{"compound": "LiNiAl2", "space_group": "Fm-3m", "system": "pair: Li Ni", "method": "PET-OMATPES, in a cluster expansion on structures that the potential relaxed and DFT didn't", "critical temperature for disordering predicted by a machine-learned interatomic potential's cluster expansion [K]": 3098, "onset temperature of the fully disordered phase (ML-potential cluster expansion) [K]": 3385, "cluster-expansion antisite content at 1000 K based on a machine-learning force field [%]": 0.0, "energy of ordering from the cluster expansion of a machine-learned force field [meV/atom]": 84}
{"compound": "Zr2TiSb", "space_group": "I-4", "system": "pair: Ti Zr", "method": "PET-MAD, in a cluster expansion on structures that the potential relaxed and DFT didn't", "critical temperature for disordering predicted by a machine-learned interatomic potential's cluster expansion [K]": 294, "onset temperature of the fully disordered phase (ML-potential cluster expansion) [K]": 2371, "cluster-expansion antisite content at 1000 K based on a machine-learning force field [%]": 51.6, "energy of ordering from the cluster expansion of a machine-learned force field [meV/atom]": 15}
{"compound": "tetragonal InCdMg2", "space_group": "P4/mmm", "system": "pair: Cd In", "method": "PET-MAD, in a cluster expansion on structures that the potential relaxed and DFT didn't", "critical temperature for disordering predicted by a machine-learned interatomic potential's cluster expansion [K]": 110, "onset temperature of the fully disordered phase (ML-potential cluster expansion) [K]": 120, "cluster-expansion antisite content at 1000 K based on a machine-learning force field [%]": 50, "energy of ordering from the cluster expansion of a machine-learned force field [meV/atom]": 4}
{"compound": "tetragonal BiLaLiSb", "space_group": "P4/nmm", "system": "pair: Bi Sb", "method": "PET-MAD, in a cluster expansion on structures that the potential relaxed and DFT didn't", "critical temperature for disordering predicted by a machine-learned interatomic potential's cluster expansion [K]": 734, "cluster-expansion antisite content at 1000 K based on a machine-learning force field [%]": 26.4, "energy of ordering from the cluster expansion of a machine-learned force field [meV/atom]": 22}
{"compound": "hexagonal CuPt", "space_group": "P63/mmc", "method": "PET-MAD, in a cluster expansion on structures that the potential relaxed and DFT didn't", "critical temperature for disordering predicted by a machine-learned interatomic potential's cluster expansion [K]": 1221, "onset temperature of the fully disordered phase (ML-potential cluster expansion) [K]": 1776, "cluster-expansion antisite content at 1000 K based on a machine-learning force field [%]": 5.7, "energy of ordering from the cluster expansion of a machine-learned force field [meV/atom]": 72}
{"compound": "BaMgSbAs", "space_group": "I4/mmm", "system": "pair: As Sb", "method": "PET-MAD, in a cluster expansion on structures that the potential relaxed and DFT didn't", "critical temperature for disordering predicted by a machine-learned interatomic potential's cluster expansion [K]": 1892, "cluster-expansion antisite content at 1000 K based on a machine-learning force field [%]": 5.5, "energy of ordering from the cluster expansion of a machine-learned force field [meV/atom]": 54}
{"compound": "LaLuCd2In2", "space_group": "P3m1", "system": "pair: Cd In", "method": "PET-MAD, in a cluster expansion on structures that the potential relaxed and DFT didn't", "critical temperature for disordering predicted by a machine-learned interatomic potential's cluster expansion [K]": 508, "onset temperature of the fully disordered phase (ML-potential cluster expansion) [K]": 528, "cluster-expansion antisite content at 1000 K based on a machine-learning force field [%]": 50, "energy of ordering from the cluster expansion of a machine-learned force field [meV/atom]": 23}
{"compound": "orthorhombic SnSrLiGe", "space_group": "Cmcm", "system": "pair: Ge Sn", "method": "PET-MAD, in a cluster expansion on structures that the potential relaxed and DFT didn't", "critical temperature for disordering predicted by a machine-learned interatomic potential's cluster expansion [K]": 485, "cluster-expansion antisite content at 1000 K based on a machine-learning force field [%]": 31.1, "energy of ordering from the cluster expansion of a machine-learned force field [meV/atom]": 18}
{"compound": "trigonal Rh2TaB2", "space_group": "P31", "method": "PET-MAD, in a cluster expansion on structures that the potential relaxed and DFT didn't", "critical temperature for disordering predicted by a machine-learned interatomic potential's cluster expansion [K]": 3031, "cluster-expansion antisite content at 1000 K based on a machine-learning force field [%]": 0.0, "energy of ordering from the cluster expansion of a machine-learned force field [meV/atom]": 162}